Simulation summary

* In (Im-3m), (110) surface, 15.7 Å film: DFT (PBEsol) surface energy per unit area 0.44 J/m2; vs observed: In (phase not stated): mean surface energy 0.674 J/m² (high temperature, printed temperature unit doubtful)